Computed values

Task: estimate the RPBE result for V_Al–V_Ir complex in Al3Ir in #194 (remark: not checked against measurements; the crystal distorts easily, so it may depend on the cell; may not be converged with the cell's size).
Answer: association energy (Al vacancy and Ir vacancy, energy released on pairing) 0.48 eV

Task: estimate the r²SCAN+rVV10 result for a vacancy of Se beside a vacancy of Se across the layer in free-standing monolayer 2H-WSe2 (remark: not checked against measurements).
Answer: association energy (neutral defects, energy released on pairing) 0.52 eV

Task: estimate the r²SCAN+rVV10 result for the Hf_Mo-V_S defect pair in a free-standing 2H-MoS2 monolayer (remark: not checked against measurements).
Answer: association energy (neutral defects, energy released on pairing) 0.27 eV

Task: estimate the DFT-r2SCAN result for Ru_Si–V_Si defect complex in Ru2Si in #62 (remark: not checked against measurements; its lowest form is Ru vacancy plus 2 × Ru on Si's site).
Answer: association energy (Ru vacancy and 2 × Ru on Si's site, energy released on pairing) 0.47 eV